r2SCAN-D4/SMD//B3LYP-D4 with no outer waters gives the aqueous conversion of [NiF2(H2O)4] (octahedral, triplet) to [NiF2(H2O)3] (square pyramidal, triplet) (water in the balanced reaction taken as liquid) (remark: not checked against measurements) a standard Gibbs energy change at 25 °C of 18.2 kJ/mol. LC-ωPBE-D3(BJ)/SMD//B3LYP-D4 with no outer waters predicts that the aqueous conversion of [BiF3(H2O)2] (distorted square pyramidal, singlet) to [BiF3(H2O)] (seesaw, singlet) (water in the balanced reaction taken as liquid) (remark: not checked against measurements) has a standard Gibbs energy change at 25 °C of -4.6 kJ/mol. r2SCAN-D4/SMD//B3LYP-D4 with no outer waters predicts that the aqueous conversion of [WO(C4H4O6)(OH)2(H2O)] (distorted octahedral, singlet, ligand bound by 1 alcohol O and 1 carboxyl O, protonated at alcohol O and carboxyl O) to [WO(C4H4O6)(OH)2] (octahedral, singlet, ligand bound by 1 alcohol O, 1 alcohol OH and 1 carboxyl O, protonated at carboxyl O and coordinated alcohol O) (balanced by liquid water; ligand, in any protonation state: L-tartrate) (remark: not checked against measurements) has a standard Gibbs energy change at 25 °C of 9.4 kJ/mol. r2SCAN-D4/SMD//B3LYP-D4 with no outer waters predicts that the aqueous conversion of [Si(C9H6NO)(OH)3] (trigonal bipyramidal, singlet, ligand bound by 1 phenolic O and 1 ring N) to [Si(C9H6NO)(OH)3] (tetrahedral, singlet, ligand bound by 1 phenolic O) (ligand, in any protonation state: 8-hydroxyquinolinate) (remark: not checked against measurements) has a standard Gibbs energy change at 25 °C of 0.9 kJ/mol. ωB97M-V/SMD//B3LYP-D4 with no outer waters gives the aqueous conversion of [Co(NH2OH)2(H2O)4]²⁺ (octahedral, quartet, ligand bound by 1 O on N and 1 amine N, protonated at O on N and amine N) to [Co(NH2OH)2(H2O)3]²⁺ (trigonal bipyramidal, quartet, ligand bound by 2 O on N, protonated at amine N ×2) (balanced by liquid water; ligand, in any protonation state: hydroxylamine) (remark: not checked against measurements) a standard Gibbs energy change at 25 °C of 26.7 kJ/mol. LC-ωPBE-D3(BJ)/SMD//B3LYP-D4 with no outer waters predicts that the aqueous conversion of [Pb(C3H4N2)(H2O)4]²⁺ (roughly square pyramidal, singlet, ligand bound by 1 ring N, protonated at ring N) to [Pb(C3H4N2)(H2O)3]²⁺ (seesaw, singlet, ligand bound by 1 ring N, protonated at ring N) (balanced by liquid water; ligand, in any protonation state: pyrazole) (remark: not checked against measurements) has a standard Gibbs energy change at 25 °C of -10.3 kJ/mol. r2SCAN-D4/SMD//B3LYP-D4 with no outer waters predicts that the aqueous conversion of [Al(H2P2O7)(H2O)5]⁺ (octahedral, singlet, ligand bound by 1 phosphoryl O, protonated at phosphoryl O ×2) to [Al(H2P2O7)(H2O)4]⁺ (octahedral, singlet, ligand bound by 2 phosphoryl O, protonated at phosphoryl O ×2) (balanced by liquid water; ligand, in any protonation state: pyrophosphate) (remark: not checked against measurements) has a standard Gibbs energy change at 25 °C of -14.3 kJ/mol. ωB97M-V/SMD//B3LYP-D4 with no outer waters predicts that the aqueous conversion of [Hg(NH3)3(H2O)2]²⁺ (trigonal bipyramidal, singlet) to [Hg(NH3)3(H2O)]²⁺ (tetrahedral, singlet) (balanced by liquid water) (remark: not checked against measurements) has a standard Gibbs energy change at 25 °C of -5.1 kJ/mol.